crystal & symmetry & case & theory & remark & result \\
\hline
monoclinic CoRhAs$_{2}$ & P2$_{1}$/m & - & GGA-PBEsol & - & incompressibility 181 GPa \\
tetragonal ZrNbW$_{4}$Cr$_{2}$N$_{4}$ & I4mm & -2.4% axial strain in the [001] direction & PET-MAD-S 1.6 (machine-learned potential) & - & cell volume per atom 11.6 Å3/atom \\
CdIn2GeP4 & I-42m & - & HSE & - & calculated lowest direct bandgap 1.536 eV \\
hexagonal RuS$_{2}$ (ruthenium disulfide) & P6$_{3}$/mmc & - & LDA & - & density of states N(E) averaged over approximately E$_{F}$ ± 0.2 eV 0.965 states/eV per atom \\
tetragonal Mg$_{2}$Zn$_{3}$S$_{4}$Se & I$\bar{4}$m2 & - & TASK & - & m$_{h}$* (harmonic average over directions) 0.642 m0 \\
cubic MoMnFeZn & F$\bar{4}$3m & - & r²SCAN+SOC & doubtful & calculated E$_{g}$ 0.00 eV \\
ZrV2Te4 & C2/m & - & GGA-PBEsol & not the ground state & density of states N(E) averaged over approximately E$_{F}$ ± 0.2 eV 0.756 states/eV per atom; DOS spin polarization near E$_{F}$ 55.66 %; highest spin moment of any atom 1.870 μB \\
monoclinic Ga$_{2}$Al$_{3}$BAs$_{6}$ & Cm & +2.4% (010) biaxial strain & M08-SO & - & calculated lowest direct bandgap 3.327 eV \\